Formula & Space group & Method & Result \\
\hline
ScMgZn₂ & Fm3̄m & r²SCAN & plasma frequency ω_p 5.7 eV; root-mean-square Fermi velocity 0.82 ×10⁶ m/s; density of states at the Fermi level for both spins 0.32 per eV per atom; electron-phonon interaction constant λ_el-ph 0.26; transport e-ph coupling strength (λ_tr) 0.27; energy below which phonons contribute 50% of the transport coupling constant λ_tr 15 meV \\
Ca₂Ni₇P₄ & Pmn2₁ & GGA-PBEsol & plasma frequency ω_p 1.9 eV; root-mean-square Fermi velocity 0.18 ×10⁶ m/s; electron–phonon coupling-weighted log-average phonon energy ħω_log 21 meV; Allen–Dynes root-mean-square phonon frequency ω_2 26 meV; λ⟨(ħω)²⟩ 220 meV²; phonon energy at which the cumulative electron-phonon coupling λ(ω) reaches half its total 20 meV \\
CaCu₄Al₈ & I4/mmm & r²SCAN & plasma frequency ω_p 4.6 eV; root-mean-square Fermi velocity 0.77 ×10⁶ m/s; electron–phonon coupling-weighted log-average phonon energy ħω_log 24 meV; Allen–Dynes root-mean-square phonon frequency ω_2 28 meV; λ⟨(ħω)²⟩ 160 meV²; phonon energy at which the cumulative electron-phonon coupling λ(ω) reaches half its total 24 meV \\
GdOs₂B₂ & Fddd & GGA-PBEsol & majority-spin plasma energy 1.9 eV; majority-spin electronic density of states N_↑(E_F) 0.17 per eV per atom; electron-phonon coupling strength in the majority-spin channel 0.66; majority-spin transport electron-phonon coupling constant 0.64; spin-resolved plasma frequency (minority channel) 2.1 eV; density of states at the Fermi energy in the minority spin channel 0.13 per eV per atom \\
Hf₂ZrN & Cmmm & PBEsol with spin–orbit coupling & plasma frequency ω_p 3.6 eV; root-mean-square Fermi velocity 0.47 ×10⁶ m/s; electron–phonon coupling-weighted log-average phonon energy ħω_log 20 meV; Allen–Dynes root-mean-square phonon frequency ω_2 30 meV; λ⟨(ħω)²⟩ 220 meV²; phonon energy at which the cumulative electron-phonon coupling λ(ω) reaches half its total 19 meV \\
WPt₂ & Immm & PBEsol with spin–orbit coupling & plasma frequency ω_p 5.7 eV; root-mean-square Fermi velocity 0.57 ×10⁶ m/s; density of states at the Fermi level for both spins 0.58 per eV per atom; electron-phonon interaction constant λ_el-ph 0.43; transport e-ph coupling strength (λ_tr) 0.49; energy below which phonons contribute 50% of the transport coupling constant λ_tr 16 meV \\
La₃Pt₂CuIn₃ & P6̄2m & PBEsol with spin–orbit coupling & plasma frequency ω_p 3.3 eV; root-mean-square Fermi velocity 0.42 ×10⁶ m/s; density of states at the Fermi level for both spins 0.54 per eV per atom; electron-phonon interaction constant λ_el-ph 0.36; transport e-ph coupling strength (λ_tr) 0.38; energy below which phonons contribute 50% of the transport coupling constant λ_tr 10 meV \\
YAg2Si2 & I4/mmm & r²SCAN & plasma frequency ω_p 4.4 eV; root-mean-square Fermi velocity 0.86 ×10⁶ m/s; density of states at the Fermi level for both spins 0.19 per eV per atom; electron-phonon interaction constant λ_el-ph 0.20; transport e-ph coupling strength (λ_tr) 0.21; energy below which phonons contribute 50% of the transport coupling constant λ_tr 15 meV \\
Y₂NiCu & Amm2 & r²SCAN & plasma frequency ω_p 4.0 eV; root-mean-square Fermi velocity 0.46 ×10⁶ m/s; electron–phonon coupling-weighted log-average phonon energy ħω_log 13 meV; Allen–Dynes root-mean-square phonon frequency ω_2 15 meV; λ⟨(ħω)²⟩ 70 meV²; phonon energy at which the cumulative electron-phonon coupling λ(ω) reaches half its total 14 meV \\
EuAu₂Al₂ & P4/nmm & GGA-PBEsol & plasma energy ħω_p per spin 2.7 eV; density of states at the Fermi level per spin 0.35 per eV per atom; spin-resolved e–ph coupling parameter, either spin 0.35; λ_tr (each spin) 0.37 \\
ScCoB₄ & Pbam & GGA-PBEsol & plasma frequency ω_p 2.9 eV; root-mean-square Fermi velocity 0.29 ×10⁶ m/s; density of states at the Fermi level for both spins 0.32 per eV per atom; electron-phonon interaction constant λ_el-ph 0.35; transport e-ph coupling strength (λ_tr) 0.35; energy below which phonons contribute 50% of the transport coupling constant λ_tr 51 meV \\
Hf₂TlC MAX phase & - & r²SCAN & ω_p (E ∥ a) 5.0 eV; c-axis plasma frequency 1.9 eV \\
YCoGe₂ & Cmcm & r²SCAN & plasma frequency ω_p 4.6 eV; root-mean-square Fermi velocity 0.59 ×10⁶ m/s; density of states at the Fermi level for both spins 0.42 per eV per atom; electron-phonon interaction constant λ_el-ph 0.41; transport e-ph coupling strength (λ_tr) 0.40; energy below which phonons contribute 50% of the transport coupling constant λ_tr 15 meV \\
Ta₃Al₂C & P4₁32 & r²SCAN & plasma frequency ω_p 2.2 eV; root-mean-square Fermi velocity 0.31 ×10⁶ m/s; density of states at the Fermi level for both spins 0.28 per eV per atom; electron-phonon interaction constant λ_el-ph 0.30; transport e-ph coupling strength (λ_tr) 0.32; energy below which phonons contribute 50% of the transport coupling constant λ_tr 17 meV \\
HoNiSi₂ & Cmcm & r²SCAN & ω_p (E ∥ a) 5.1 eV; ω_p (E ∥ b) 3.9 eV; c-axis plasma frequency 5.4 eV \\
WGe₂ & Pnma & PBEsol with spin–orbit coupling & ω_p (E ∥ a) 1.3 eV; ω_p (E ∥ b) 1.8 eV; c-axis plasma frequency 1.5 eV \\
L12 Cu₃Ag & Pm3̄m & r²SCAN & plasma frequency ω_p 8.5 eV; root-mean-square Fermi velocity 1.14 ×10⁶ m/s; electron–phonon coupling-weighted log-average phonon energy ħω_log 15 meV; Allen–Dynes root-mean-square phonon frequency ω_2 17 meV; λ⟨(ħω)²⟩ 46 meV²; phonon energy at which the cumulative electron-phonon coupling λ(ω) reaches half its total 15 meV \\
Mg₂Si & Pnma & r²SCAN & plasma frequency ω_p 2.2 eV; root-mean-square Fermi velocity 0.56 ×10⁶ m/s; electron–phonon coupling-weighted log-average phonon energy ħω_log 18 meV; Allen–Dynes root-mean-square phonon frequency ω_2 23 meV; λ⟨(ħω)²⟩ 130 meV²; phonon energy at which the cumulative electron-phonon coupling λ(ω) reaches half its total 19 meV \\
PdTeI & P4₂/mmc & PBEsol with spin–orbit coupling & ω_p (E ∥ a) 1.3 eV; c-axis plasma frequency 6.3 eV \\
Ag₃Sn & I4/mmm & PBEsol with spin–orbit coupling & ω_p (E ∥ a) 7.2 eV; c-axis plasma frequency 6.1 eV \\
rocksalt ScP & - & r²SCAN & plasma frequency ω_p 2.7 eV; root-mean-square Fermi velocity 0.72 ×10⁶ m/s; density of states at the Fermi level for both spins 0.10 per eV per atom; electron-phonon interaction constant λ_el-ph 0.11; transport e-ph coupling strength (λ_tr) 0.11; energy below which phonons contribute 50% of the transport coupling constant λ_tr 37 meV \\
Hf₂N & P3̄m1 & r²SCAN & plasma frequency ω_p 4.2 eV; root-mean-square Fermi velocity 0.39 ×10⁶ m/s; electron–phonon coupling-weighted log-average phonon energy ħω_log 18 meV; Allen–Dynes root-mean-square phonon frequency ω_2 27 meV; λ⟨(ħω)²⟩ 430 meV²; phonon energy at which the cumulative electron-phonon coupling λ(ω) reaches half its total 15 meV \\
Sc4Ni3Rh & Pmmm & r²SCAN & plasma frequency ω_p 5.8 eV; root-mean-square Fermi velocity 0.58 ×10⁶ m/s; electron–phonon coupling-weighted log-average phonon energy ħω_log 15 meV; Allen–Dynes root-mean-square phonon frequency ω_2 18 meV; λ⟨(ħω)²⟩ 82 meV²; phonon energy at which the cumulative electron-phonon coupling λ(ω) reaches half its total 14 meV \\
SrNi₂Al₉ & P6/mmm & r²SCAN & ω_p (E ∥ a) 3.9 eV; c-axis plasma frequency 4.8 eV \\